First-principles data

According to ωB97M-V//r2SCAN+rVV10, the reaction HfI* + Cl* + HI(g) → HfI2* + HCl(g) at a top Hf atom (originally bonded to 4 O and 3 Cl) on chlorinated (-111) facet of m-HfO2 carrying 9.2 Cl per square nanometre (1.31 nm² surface cell) (remark: not checked against measurements; includes the strain of a crowded layer; may include a rearrangement of the surface) has a reaction energy of the ligand's uptake of 0.18 eV.

According to PBEsol, interstitial Cu in rutile SnO2 (P42/mnm) (in the lowest form on its migration path) (remark: the supercell may bias an open shell's anisotropy; not checked against measurements) has a P_min (q = +2, EF at VBM), lowest principal value of the elastic dipole tensor Pij (P > 0 for expansion) of 6.3 eV, an intermediate principal component of the defect elastic dipole in charge state +2, Fermi energy at the valence-band maximum, positive for a defect that expands the host of 8.6 eV and a highest principal component of the elastic dipole tensor, P_max (charge state +2, Fermi level at the valence band maximum, positive for expansion of the host) of 13.2 eV.